Formula; Space group; Case; Functional; Remark; Result
NiAl; Pm-3m, no. 221; Zn diffusion via vacancies, Al-site substitutional–vacancy pair, vacancy also on the Al site; DFT-r2SCAN; -; "Bader charge of Zn (at the transition state) 0.17 e; magnetic moment of Zn (at the transition state) 0.0 μB; relaxation volume (at the transition state) -0.4 Å³; shortest Zn-Ni distance (at the transition state) 2.48 Å; shortest Zn-Al distance (at the transition state) 2.80 Å"
a free-standing (001) film of 2 cation layers cut from polar orthorhombic (Pca21) ZrO2; -; polar axis c, with 2 H2O taken up on each face per 27 Å² cell, faces named by its polarization as cut; one-shot HSE06 on r²SCAN+rVV10 orbitals and geometries; "the same calculation in r2SCAN+rVV10 missed its lab check; the film left that phase as it relaxed, and what it became depends on the search; rough, as the bare film leaves this phase"; energy change from the bare film (per H2O taken up, negative if favorable) -1.069 eV
gaseous Ni(dmap); -; name: (1-dimethylamino-2-propoxo)nickel; ωB97X-D3(BJ); -; "Hirshfeld charge on the Ni atom 0.16 e; Hirshfeld charge on the 1-dimethylamino-2-propoxo ligand -0.16 e; Hirshfeld spin population on the Ni atom 0.92; Hirshfeld spin population on the 1-dimethylamino-2-propoxo ligand 0.08"
sinoite (Si2N2O); -; Cu substituting for Si (Cu_{Si}), charge -2, spin 1/2, about C1 symmetry, nucleus: Si with 1 O at 1.64 Å and 3 N at 1.65 to 1.74 Å, 2.93 Å from the atom with the most spin; r²SCAN on HSE06 geometries; the isotropic part lacks core polarization; "isotropic ²⁹Si hyperfine coupling a 6.04 MHz; axial ²⁹Si hyperfine coupling b (A∥ = a + 2b) 0.55 MHz"
In(OH)2(H2O)-NHIn(OH)2(H2O) cluster model of InN at the second transition state of In–N cleavage by F⁻(aq); -; "3 further explicit waters, etchant at 1 mol/L, a path on which the metal first binds the new group; at this point: In-N breaks"; ωB97M-V/SMD//B3LYP-D4; -; "In-N Wiberg bond order (bond to the leaving group) 0.09; intrinsic atomic orbital charge on the central In 1.58 e; intrinsic atomic orbital charge on the leaving N -1.03 e"
one added water molecule (whole or as two hydroxyls) in amorphous In-Zn oxide (In:Zn = 5:1); -; at a site beside a void where it rests at charge 0 as two hydroxyls, with O bonded to In at 2.23 Å, In at 2.32 Å, In at 2.50 Å, and O bonded to In at 2.14 Å, In at 2.31 Å, In at 2.41 Å, Fermi level at the conduction band minimum, against water vapour; HSE06 (relaxed in HSE06); "a learned potential made the glass; not checked against measurements, and a related check on crystals missed; without dispersion; one site in one model"; formation energy (charge 0) -0.76 eV
gas-phase reaction InCl2(NMe2) → InHCl2 + MeN=CH2; -; -; CCSD(T)//PBE0-D3(BJ); not checked against measurements; reaction enthalpy at 298 K 94.4 kJ/mol
PBr2⁻ formation by electron attachment to gas-phase PBr3 with loss of a neutral bromine atom; -; -; r²SCAN-D4//ωB97X-D3(BJ); not checked against measurements; thermochemical threshold energy at 0 K 0.95 eV
the gas-phase dissociative ionization e⁻ + n-C3F7I → CF3CFCF2I⁺ (rearranged) + F + 2 e⁻; -; parent molecule: heptafluoro-1-iodopropane; PBE0-D3(BJ)//ωB97X-D3(BJ); -; thermochemical threshold energy at 0 K 13.04 eV
Mg2Ni3P; R-3m, no. 166; -; DFT-HSE06; not checked against measurements; "ballistic conductance per area (across the (0001) plane) 0.912 ×10¹⁵ S/m²; ballistic conductance per area (across the (10-10) plane) 0.560 ×10¹⁵ S/m²; ballistic conductance per area (across the (11-20) plane) 0.550 ×10¹⁵ S/m²; ballistic conductance per area (across the (10-11) plane) 0.575 ×10¹⁵ S/m²; ballistic conductance per area (mean over all planes) 0.685 ×10¹⁵ S/m²"
low-cristobalite SiO2(101) (single-silanol coverage: 4.9 nm⁻²); -; band of the O-H stretch of hydrogen-bonded OH bonded to Mo and Si (one mode per cell) at the reacting site after the step Mo(CO)6 → Mo(CO)5* + CO, cell area 1.6 nm²; rev-vdW-DF2; "not checked against measurements; the product may have lower forms"; infrared intensity (per cell, field normal to the surface) 3.3 km/mol
an isolated pair of neutral Al and Zn atoms; -; lowest electronic state found; scalar-relativistic r²SCAN; -; "highest occupied orbital energy (0.2 Å apart) -3.86 eV; highest occupied orbital energy (0.25 Å apart) -3.10 eV; highest occupied orbital energy (0.3 Å apart) -3.10 eV; highest occupied orbital energy (0.35 Å apart) -3.34 eV; highest occupied orbital energy (0.4 Å apart) -4.43 eV; highest occupied orbital energy (0.45 Å apart) -5.68 eV"
amorphous InGaZnO4 (a-InGaZnO4); -; "O atom (bonded to 2 Ga and 2 Zn; 3.41 Å from the defect) at an O vacancy holding two H (charge 0; as two H on metals; the missing O was bonded to 2 Ga and 1 Zn; nearest metals Ga at 1.9 Å, Zn at 2.1 Å, Ga at 2.5 Å, Ga at 3.1 Å and Zn at 3.4 Å)"; DFT-r2SCAN; "such values missed their lab check; a learned potential made the glass"; "quadrupole coupling C_Q of ¹⁷O 3.23 MHz; field-gradient asymmetry η 0.43"
zirconium-doped Pca2_1 HfO2 (25% of cation sites) with the dopants filling neighbouring cation planes perpendicular to the polar c axis successively; -; unclamped Hf24Zr8O64 supercell, homogeneous polarization inversion that interconverts the polar and nonpolar layers; r²SCAN+rVV10; -; "mean travel of the anions relative to the cations 0.572 Å; effective charge of an anion over its travel -1.95 e"
bare Rh(111); -; reaction H2 → H* + H*, 0.99 nm² cell; optB88-vdW//r²SCAN+rVV10; "not checked against measurements; its electronic state is in doubt; r2SCAN+rVV10's magnetism here may be an artefact"; reaction energy (from the separated reactants to the adsorbed products) -0.87 eV
Mg-Nb co-doped wurtzite GaN with 8.33% Mg and 4.17% Nb on the cation sites; -; fully relaxed Ga42Mg4Nb2N48 supercell, one special quasi-random structure; DFT-PBEsol; not checked against measurements; "static permittivity perpendicular to c (at fixed strain) 10.61; static permittivity along c (at fixed strain) 11.93"
amorphous oxide with a metal composition of In:Ga:Zn = 3:1:2; -; O atom (bonded to 3 In and 1 Ga at 1.87 to 2.52 Å), non-defective cell, melt-quench realization 1; HSE06 on r²SCAN geometries; "such values missed their lab check; a learned potential made the glass; the sign means little, as η is near 1"; quadrupole coupling C_Q of ¹⁷O -3.19 MHz
0.25 ML O(hcp)/Ru(0001)-(2×2); -; "I atom (bonded to 3 Ru of the surface; one of 3 alike) of reacted SiI4 (split into ISi (on O and Ru) and 3 × I (on Ru)), θ = 0.99 nm⁻²"; RPBE ΔSCF on r²SCAN+rVV10 geometries; "its lab check passed, but had no case like this; other products may be lower"; core-level I 3d5/2 binding energy (from the Fermi level, calibrated to one measured line) 619.76 eV
Si; Fd-3m, no. 227; ordered alloy with Al substituting for 1 of 16 Si atoms, F-43m Si15Al cell, zero net charge, [111] tensile loading, transverse and shear stresses relaxed; HSE06 on r²SCAN geometries; on a coarse k-mesh that may miss the band edges; band gap (from the highest filled to the lowest empty level, so zero if the guest adds carriers, at r2SCAN's highest stress) 0.00 eV
CaNi2P2; I4/mmm, no. 139; -; r²SCAN + spin-orbit coupling; not checked against measurements; "ballistic conductance per area (across the (001) plane) 0.663 ×10¹⁵ S/m²; ballistic conductance per area (across the (100) plane) 0.570 ×10¹⁵ S/m²; ballistic conductance per area (across the (110) plane) 0.568 ×10¹⁵ S/m²; ballistic conductance per area (across the (101) plane) 0.591 ×10¹⁵ S/m²; ballistic conductance per area (across the (111) plane) 0.573 ×10¹⁵ S/m²; ballistic conductance per area (mean over all planes) 0.609 ×10¹⁵ S/m²"
oxygen interstitial defect in amorphous In-Ga-Zn oxide of metal composition In:Ga:Zn = 1:1:2; -; site forming a peroxide in charge state 0, one O bonded to Zn (2.01 Å) and In (2.17 Å), the other to Zn (1.97 Å) and In (2.29 Å), Fermi level at the CBM, relative to ½O2; HSE06 (relaxed in HSE06); "a learned potential made the glass; not checked against measurements, and a related check on crystals missed; one site in one model; includes a lasting rearrangement of the glass"; "formation energy (charge -1) -0.12 eV; formation energy (charge -2) -1.37 eV"
N interstitial in a monoclinic HfO2(010) stack sandwiched between TiN(001) electrodes, with 3.7 more O atoms per nm²; -; at interface 1, 1.7 Å away from the last atomic plane of the electrode, 9.4×10¹³ cm⁻²; DFT-r2SCAN; one site in one model; "number of Bader electrons that the electrode gains from the defect -1.20; length of the N atom's shortest bond, to Ti 1.87 Å; Bader charge of the N atom -1.36 e"
gas-phase dissociative electron attachment e⁻ + ZrF2(NMe2)2 → ZrF(NMe2)2 + F⁻; -; -; PBE0-D3(BJ)//ωB97X-D3(BJ); not checked against measurements; thermochemical threshold energy at 0 K 3.32 eV
gas-phase reaction HfCl4 + cyclo[OSiH2OSiH2OSiH2] → Hf(OSiH2OSiH2OSiH2Cl)Cl3; -; "second reactant: a molecular model of a siloxane ring of three Si; surface modeled: silica"; r²SCAN-D4//ωB97X-D3(BJ); "not checked against measurements; the new group bends back onto the metal, which a surface may not allow"; reaction enthalpy at 298 K -24.9 kJ/mol